Within a mean-field microkinetic model on optB88-vdW//rev-vdW-DF2 (worse than guessing on published processes), thermal ALD of Ni on Ni(111) from Ni(N,N′-dimethylacetamidinate)2, then H2O2 (doses: 10 Pa for 2 s then 100 Pa for 10 s, with 5 s purges, Me-amd: N,N'-dimethylacetamidinate) (remark: this model missed its lab check; the model has no sink for the precursor's carbon, so any that stays limits growth; no sign that the precursor is stable) is found to have a T_max of the ALD window (temperature scan from 50 to 400 °C) of 400 °C.

thermal ALD of Ir on Ir(111) using sequential pulses of CpIr(cod), O2 and NH3 (doses: 10 Pa for 2 s then 100 Pa for 10 s then 100 Pa for 10 s, with 5 s purges, cod: 1,5-cyclooctadiene) was studied in a mean-field microkinetic model on rev-vdW-DF2 (worse than guessing on published processes) (remark: this model missed its lab check; the model has no sink for the precursor's carbon, so any that stays limits growth; no sign that the precursor is stable; rests on which adsorbates are assumed to crowd each other; the precursor may go on decomposing, so the real window may end far lower; the film may be impure; near this end, the outcome rests on a by-product's vapour pressure, which is very unsure; near this end, etching may be this functional's error), where its T_max of the ALD window (temperature scan from 50 to 400 °C) equals 350 °C.